{"formula": "BAs:C (F-43m, [C] = 1.1×10²¹ cm⁻³, 3.12% of the As sublattice)", "case": "periodic charge-neutral doping, pristine r2SCAN lattice constants, SOC not included", "xc": "r2SCAN meta-GGA", "remark": "not checked against measurements", "Fermi level position below the VBM in a rigid-band model of the undoped host with the same number of holes [eV]": 0.391, "density of states at the Fermi energy for a rigid-band model of the pristine host with equal hole density [per eV per cm³]": 4.7e+21}
{"formula": "heavily doped InSb (F-43m) with 6.25% substitution of In by Zn ([Zn] = 9.0×10²⁰ cm⁻³)", "case": "ordered doping with neutral centers, lattice parameters constrained to undoped r2SCAN+rVV10 values, excluding spin-orbit coupling", "xc": "r2SCAN meta-GGA", "remark": "not checked against measurements", "hole Fermi energy measured down from the top of the valence band [eV]": 0.299, "CBM position above EF [eV]": 0.417}
{"formula": "vanadium-doped SiGe (F-43m) with a dopant concentration of 3.7×10²⁰ atoms/cm³ (1.56% of the germanium replaced)", "case": "ordered alloy, periodically repeated neutral dopants, lattice constants fixed at the undoped r2SCAN values, no SOC", "xc": "r2SCAN meta-GGA", "remark": "not checked against measurements", "Fermi level position below the VBM in a rigid-band model of the undoped host with the same number of holes [eV]": 0.190, "density of states at the Fermi energy for a rigid-band model of the pristine host with equal hole density [per eV per cm³]": 3e+21}
{"formula": "V-doped Ge (Fd-3m, 3.4×10²⁰ cm⁻³, 0.781 at.% substitutional V)", "case": "neutral dopants in a periodic supercell, undoped r2SCAN lattice parameters, without SOC, CBM taken at L", "xc": "TASK on r2SCAN geometries", "remark": "not checked against measurements", "Fermi level position below the VBM in a rigid-band model of the undoped host with the same number of holes [eV]": 0.235, "density of states at the Fermi energy for a rigid-band model of the pristine host with equal hole density [per eV per cm³]": 2.3e+21}
{"formula": "heavily doped CdTe (F-43m) with 3.12% substitution of Cd by Cu ([Cu] = 4.5×10²⁰ cm⁻³)", "case": "ordered doping with neutral centers, lattice parameters constrained to undoped r2SCAN+rVV10 values, excluding spin-orbit coupling", "xc": "r2SCAN meta-GGA", "remark": "not checked against measurements", "depth of the Fermi level below the VBM (pristine host, same hole density, compensating jellium) [eV]": 0.126}
{"formula": "GaAlAs2 (P-4m2) with C on 3.12% of the As sites (6.8×10²⁰ cm⁻³)", "case": "ordered alloy, periodic array of neutral dopants, at the undoped r2SCAN lattice, no spin-orbit coupling", "xc": "TASK on r2SCAN geometries", "remark": "not checked against measurements", "Fermi level position below the VBM in a rigid-band model of the undoped host with the same number of holes [eV]": 0.192, "density of states at the Fermi energy for a rigid-band model of the pristine host with equal hole density [per eV per cm³]": 5.7e+21}
{"formula": "heavily doped GaSb (F-43m) with 1.56% substitution of Sb by Si ([Si] = 2.7×10²⁰ cm⁻³)", "case": "ordered doping with neutral centers, lattice parameters constrained to undoped r2SCAN+rVV10 values, excluding spin-orbit coupling", "xc": "TASK on r2SCAN geometries", "remark": "not checked against measurements", "depth of the Fermi level below the VBM (pristine host, same hole density, compensating jellium) [eV]": 0.175}
{"formula": "heavily doped CdTe (F-43m) with 6.25% substitution of Te by As ([As] = 9.0×10²⁰ cm⁻³)", "case": "ordered doping with neutral centers, lattice parameters constrained to undoped r2SCAN+rVV10 values, excluding spin-orbit coupling", "xc": "r2SCAN meta-GGA", "remark": "not checked against measurements", "depth of the Fermi level below the VBM (pristine host, same hole density, compensating jellium) [eV]": 0.196}
{"formula": "ZnSe (F-43m) with P on 3.12% of the Se sites (6.9×10²⁰ cm⁻³)", "case": "periodic array of neutral dopants, at the undoped r2SCAN lattice, no spin-orbit coupling", "xc": "HSE06 on r2SCAN geometries", "remark": "not checked against measurements", "hole Fermi energy measured down from the top of the valence band [eV]": 0.127, "CBM position above EF [eV]": 2.432}
{"formula": "2H-WSe2 (P63/mmc) with P on 1% of the Se sites (3.2×10²⁰ cm⁻³)", "case": "bulk layered crystal, periodic array of neutral dopants, at the undoped r2SCAN+rVV10 lattice, no spin-orbit coupling", "xc": "r2SCAN on r2SCAN+rVV10 geometries", "remark": "not checked against measurements; the sampled k-points may miss some valleys", "depth of the Fermi level below the VBM (pristine host, same hole density, compensating jellium) [eV]": 0.199}
{"formula": "AlSb (F-43m) with Si on 6.25% of the Sb sites (1.1×10²¹ cm⁻³)", "case": "periodic array of neutral dopants, at the undoped r2SCAN+rVV10 lattice, no spin-orbit coupling", "xc": "HSE06 on r2SCAN geometries", "remark": "not checked against measurements", "depth of the Fermi level below the VBM (pristine host, same hole density, compensating jellium) [eV]": 0.280}
{"formula": "heavily doped BAs (F-43m) with 1.56% substitution of As by C ([C] = 5.7×10²⁰ cm⁻³)", "case": "periodic charge-neutral doping, pristine r2SCAN lattice constants, SOC not included", "xc": "LAK on r2SCAN geometries", "remark": "not checked against measurements", "hole Fermi energy measured down from the top of the valence band [eV]": 0.244, "CBM position above EF [eV]": 1.952}
{"formula": "Zn-doped GaAlAs2 (P-4m2, 3.12% of Ga sites substituted, 3.4×10²⁰ cm⁻³)", "case": "ordered alloy, periodically repeated neutral dopants, lattice constants fixed at the undoped r2SCAN values, no SOC", "xc": "LAK on r2SCAN geometries", "remark": "not checked against measurements", "hole Fermi energy measured down from the top of the valence band [eV]": 0.116, "CBM position above EF [eV]": 1.905}
{"formula": "heavily doped AlSb (F-43m) with 3.12% substitution of Al by Be ([Be] = 5.4×10²⁰ cm⁻³)", "case": "ordered doping with neutral centers, lattice parameters constrained to undoped r2SCAN+rVV10 values, excluding spin-orbit coupling", "xc": "r2SCAN meta-GGA", "remark": "not checked against measurements", "depth of the Fermi level below the VBM (pristine host, same hole density, compensating jellium) [eV]": 0.174}
{"formula": "Ta-doped 2H-MoTe2 (P63/mmc) with 2% of Mo sites substituted (2.6×10²⁰ cm⁻³)", "case": "bulk layered material, ordered neutral dopants, lattice constants fixed at pristine r2SCAN+rVV10 values, SOC neglected", "xc": "LAK on r2SCAN+rVV10 geometries", "remark": "not checked against measurements; the sampled k-points may miss some valleys", "depth of the Fermi level below the VBM (pristine host, same hole density, compensating jellium) [eV]": 0.081}
{"formula": "Zn-doped InAlP2 (P-4m2, 6.25% of Al sites substituted, 6.8×10²⁰ cm⁻³)", "case": "ordered alloy, periodically repeated neutral dopants, lattice constants fixed at the undoped r2SCAN values, no SOC", "xc": "TASK on r2SCAN geometries", "remark": "not checked against measurements", "hole Fermi energy measured down from the top of the valence band [eV]": 0.196, "CBM position above EF [eV]": 2.751}
{"formula": "beryllium-doped cubic BN (space group F-43m), 3.12% B-site substitution, 2.7×10²¹ cm⁻³", "case": "periodic charge-neutral doping, pristine r2SCAN lattice constants, SOC not included", "xc": "r2SCAN meta-GGA", "remark": "not checked against measurements", "depth of the Fermi level below the VBM (pristine host, same hole density, compensating jellium) [eV]": 0.319}
{"formula": "ZnTe:N (F-43m, [N] = 1.1×10²¹ cm⁻³, 6.25% of the Te sublattice)", "case": "ordered doping with neutral centers, lattice parameters constrained to undoped r2SCAN+rVV10 values, excluding spin-orbit coupling", "xc": "LAK on r2SCAN geometries", "remark": "not checked against measurements", "Fermi level position below the VBM in a rigid-band model of the undoped host with the same number of holes [eV]": 0.252, "density of states at the Fermi energy for a rigid-band model of the pristine host with equal hole density [per eV per cm³]": 7e+21}
{"formula": "Cd-doped Ge (Fd-3m, 6.8×10²⁰ cm⁻³, 1.56 at.% substitutional Cd)", "case": "neutral dopants in a periodic supercell, undoped r2SCAN lattice parameters, without SOC, CBM taken at L", "xc": "TASK on r2SCAN geometries", "remark": "not checked against measurements; the band is ill-defined at some k-points; the Fermi level is uncertain", "hole Fermi energy measured down from the top of the valence band [eV]": 0.460, "CBM position above EF [eV]": 1.024}
{"formula": "ZnSe:Li (F-43m, [Li] = 1.4×10²¹ cm⁻³, 6.25% of the Zn sublattice)", "case": "periodic charge-neutral doping, pristine r2SCAN lattice constants, SOC not included", "xc": "r2SCAN meta-GGA", "remark": "not checked against measurements", "hole Fermi energy measured down from the top of the valence band [eV]": 0.208, "CBM position above EF [eV]": 2.203}
{"formula": "Zn-doped GaAlAs2 (P-4m2, 6.25% of Ga sites substituted, 6.8×10²⁰ cm⁻³)", "case": "ordered alloy, periodically repeated neutral dopants, lattice constants fixed at the undoped r2SCAN values, no SOC", "xc": "LAK on r2SCAN geometries", "remark": "not checked against measurements", "Fermi level position below the VBM in a rigid-band model of the undoped host with the same number of holes [eV]": 0.185, "density of states at the Fermi energy for a rigid-band model of the pristine host with equal hole density [per eV per cm³]": 5.9e+21}
{"formula": "ZnTe:As (F-43m, [As] = 1.1×10²¹ cm⁻³, 6.25% of the Te sublattice)", "case": "ordered doping with neutral centers, lattice parameters constrained to undoped r2SCAN+rVV10 values, excluding spin-orbit coupling", "xc": "LAK on r2SCAN geometries", "remark": "not checked against measurements", "hole Fermi energy measured down from the top of the valence band [eV]": 0.232, "CBM position above EF [eV]": 2.266}
{"formula": "InSb (F-43m) with C on 6.25% of the Sb sites (9.0×10²⁰ cm⁻³)", "case": "periodic array of neutral dopants, at the undoped r2SCAN+rVV10 lattice, no spin-orbit coupling", "xc": "HSE06 on r2SCAN geometries", "remark": "not checked against measurements; the doped cell's gap is inverted", "hole Fermi energy measured down from the top of the valence band [eV]": 0.273, "CBM position above EF [eV]": 0.223}
{"formula": "heavily doped AlSb (F-43m) with 3.12% substitution of Sb by C ([C] = 5.4×10²⁰ cm⁻³)", "case": "ordered doping with neutral centers, lattice parameters constrained to undoped r2SCAN+rVV10 values, excluding spin-orbit coupling", "xc": "TASK on r2SCAN geometries", "remark": "not checked against measurements", "Fermi level position below the VBM in a rigid-band model of the undoped host with the same number of holes [eV]": 0.181, "density of states at the Fermi energy for a rigid-band model of the pristine host with equal hole density [per eV per cm³]": 4.5e+21}